First-principles data

compound	space group	system	theory	average volume per atom [A^3/atom]
β-germanium nitride	-	-	PBE	12.7
YGa3O6	R3	-3% (0001) biaxial strain	GFN1-xTB (tight binding)	9.4
NiAgAl2	R3m	+1.5% (0001) biaxial strain	PW91	15.3
Na3Cr6O13	C2/m	-	PBE+U	11.6